{"compound": "hexagonal Ir2Mg4GeSi", "space_group": "P-6m2", "system": "(11-20) face, 10.5 Å film", "method": "DFT-LDA", "computed band gap [eV]": 0.00}
{"compound": "monoclinic SnMnSe4", "space_group": "P2/m", "system": "two-dimensional (2D) nanosheet, 3 layers", "method": "rVV10", "computed band gap [eV]": 0.00}